{"compound": "Au4GaSnSb2", "space_group": "I4/mmm", "method": "HISS", "remark": "doubtful", "electronic density of states near the Fermi level (within about 0.2 eV) [states/eV per atom]": 0.409}